First-principles data

Compound, Symmetry, Method, Net magnetic moment [μB/atom]
Ag2 Cl4 Mn1, I-4, PBEsol+SOC, 0.71
NiCu5Al4, P3m1, HSE06, 0.11